Calculated properties

Compound  Space group  Theory  Remark  Excess enthalpy over a mechanical mixture of P21/c ZrO2 and P21/c WO2 [meV atom⁻¹]
ZrWO4  Pc  PET-MAD-S 1.6 (machine-learned potential)  doubtful: the cell and its end members may not have kept one structure  99.56